First-principles data

transition-state theory on optB88-vdW//r2SCAN+rVV10 gives the reaction [C6H6N]* + CoCp(CO)2 → C5H5* + [C6H6N]Co(CO)2 (CoCp(CO)2 = dicarbonyl(cyclopentadienyl)cobalt) at a full inhibitor layer of aniline (bound by aniline → C6H6N* + ½ H2; 5.4 per nm²), less one molecule per cell, on Cu (111), bare (surface cell area 1.48 nm², p = 10 Pa) (remark: not checked against measurements; a higher saddle may lie on the way; a lower path may exist; an inhibitor lifts off the surface, over an unknown barrier; from a constrained structure, not a true saddle; with estimated vibrations) a log10 of the net rate per site in s⁻¹ at 150 °C, for this reaction in the absence of competing ones of -26.6, a log10 of the net rate per site in s⁻¹ at 250 °C, for this reaction in the absence of competing ones of -21.7 and a log10 of the net rate per site in s⁻¹ at 350 °C, for this reaction in the absence of competing ones of -18.3.
r2SCAN+rVV10 predicts that the reaction O-H* + Si3H8 → O-SiH(SiH3)2* + H2 on amorphous HfO2 with 6.7 OH per nm² (1.19 nm² cell) (remark: this method missed its lab check on barriers; one patch of a glass that a learned potential made) has an activation energy from the adsorbed state of 1.02 eV and an apparent activation energy relative to the separated reactants of 0.25 eV.
rev-vdW-DF2//r2SCAN+rVV10 predicts that H2 adsorbed on disordered RuO2 layer on Ru(0001), with 3.8 OH per nm² (a model of ruthenium's native oxide), carrying the product of O-H* + MoO2Br2 → O-MoO2Br* + HBr (1.57 nm² cell) (remark: not checked against measurements; its electronic state is in doubt; one patch of a glass that a learned potential made) has an energy of molecular adsorption, with negative values meaning bound of -0.10 eV.
rev-vdW-DF2//r2SCAN+rVV10 predicts that the reaction Ru(EtCp)2 → C14H17Ru* + H* (by C-H scission, on the surface's metal atoms; Ru(EtCp)2 = bis(ethylcyclopentadienyl)ruthenium) at a full inhibitor layer of phenylphosphonic acid (bound by PhPO3H2 → PC6H6O3* + ½ H2; 4.5 per nm²) on bare TiN(100) (1.78 nm² cell) (remark: not checked against measurements; from a constrained structure, not a true saddle; its electronic state is in doubt) has an activation energy from the adsorbed state of 3.83 eV.
HSE06-D3(BJ)//r2SCAN+rVV10 predicts that the reaction O-H* + Ru(PhEt)(Et-chd) → O-Ru(Et-chd)(PhEt·H)* (Ru(PhEt)(Et-chd) = (1-ethyl-1,4-cyclohexadiene)(ethylbenzene)ruthenium) on hydroxylated α-cristobalite SiO2(101) (4.9 single silanols/nm²) (1.63 nm² periodic slab model) (remark: not checked against measurements) has an adsorbed-product state energy with respect to the isolated reactants (with annealing of the surface) of -0.23 eV.
transition-state theory on r2SCAN+rVV10 predicts that tricarbonyl(trimethylenemethane)ruthenium adsorbed on a full inhibitor layer of 1,2-ethanedithiol (bound by ethanedithiol + NH2* → C2H5S2* + NH3; 3.4 per nm²), less one molecule per cell, on a-Si3N4 with 4.3 NH2/nm² and 4.3 NH/nm² (surface cell area 1.16 nm², p = 10 Pa) (remark: not checked against measurements; one patch of a glass that a learned potential made; the reference layer relaxed to a lower form; the slab has a lower form; with estimated vibrations) has a log10 of the equilibrium site occupancy (fraction of sites) by the intact molecule at 250 °C, neglecting reactions of -7.1.
r2SCAN+rVV10 gives W(CO)6 adsorbed on a full inhibitor layer of aniline (bound by aniline → C6H6N* + ½ H2; 2.7 per nm²) on W (110), bare (1.48 nm² periodic slab model) a nearest-neighbour distance from the molecule's O to inhibitor H of 2.48 Å, a vertical position of the precursor's W atom relative to the topmost non-hydrogen atom of the unperturbed layer, positive above of 1.6 Å and a total Bader charge of the adsorbed molecule of -0.06 e.
transition-state theory on r2SCAN+rVV10 predicts that the reaction [C2H5O]* + Ru(tmm)(CO)3 → [C2H5O]Ru(tmm)(CO)2* + CO (Ru(tmm)(CO)3 = tricarbonyl(trimethylenemethane)ruthenium) at a full inhibitor layer of ethanol (bound by EtOH + OH* → C2H5O* + H2O; 5.7 per nm²) on wz-CoO(0001) with 5.7 bridging OH nm⁻², as a model of the native oxide on cobalt (surface cell area 1.40 nm², p = 10 Pa) (remark: not checked against measurements; from a constrained structure, not a true saddle; with estimated vibrations) has an Arrhenius activation energy for reaction from the adsorbed state (250 °C) of 4.34 eV, a log10 of the pre-exponential factor for the reaction from the adsorbed state in s⁻¹ at 250 °C of 13.0, a log10 of the first-order rate constant for reaction of the adsorbed species, in s⁻¹, at 250 °C of -28.8 and a log10 of the reaction probability at 250 °C of -43.7.
r2SCAN+rVV10 gives the reaction Ru(dmpd)* + H2 → RuH* + Hdmpd on hydroxylated monoclinic ZrO2(-111), with 4.5 bridging OH per nm², carrying the product of O-H* + Ru(dmpd)2 → O-Ru(dmpd)* + Hdmpd (1.33 nm² cell) (remark: a structure isn't fully relaxed; the precursor's own reaction is doubtful) a Ru–H bond length of the newly formed bond in the product of 1.56 Å.
transition-state theory on optB88-vdW//r2SCAN+rVV10 predicts that the reaction Ru(EtCp)2 → C14H17Ru* + H* (by C-H scission; Ru(EtCp)2 = bis(ethylcyclopentadienyl)ruthenium) at a full inhibitor layer of butanethiol (bound by BuSH → C4H9S* + ½ H2; 6.5 per nm²), less one molecule per cell, on bare NiAl(110) (0.92 nm² cell, gas at 10 Pa) (remark: not checked against measurements; a higher saddle may lie on the way; a lower path may exist; assumes that the H is carried off; the reference layer relaxed to a lower form; with estimated vibrations) has a log10 of the net rate per site in s⁻¹ at 150 °C, for this reaction in the absence of competing ones of -35.4, a log10 of the net rate per site in s⁻¹ at 250 °C, for this reaction in the absence of competing ones of -28.7 and a log10 of the net rate per site in s⁻¹ at 350 °C, for this reaction in the absence of competing ones of -24.1.
optB88-vdW//r2SCAN+rVV10 gives bis(ethylcyclopentadienyl)ruthenium adsorbed on a full inhibitor layer of butylsilane (bound by SiH3(nBu) → SiC4H10* + H2; 6.3 per nm²), less one molecule per cell, on Ru (0001), bare (1.57 nm² periodic slab model) (remark: not checked against measurements; the reference layer relaxed to a lower form) an energy of molecular adsorption, with negative values meaning bound of -0.87 eV.
transition-state theory on HSE06-D3(BJ)//r2SCAN+rVV10 gives WOCl4 adsorbed on a full inhibitor layer of aniline (bound by aniline + OH* → C6H6N* + H2O; 4.5 per nm²), less one molecule per cell, on a-Al2O3 with a surface OH coverage of 7.2 per nm² (surface cell area 1.11 nm², p = 10 Pa) (remark: not checked against measurements; its electronic state is in doubt; one patch of a glass that a learned potential made; the slab has a lower form; with estimated vibrations) a log10 of the equilibrium site occupancy (fraction of sites) by the intact molecule at 400 °C, neglecting reactions of -8.4.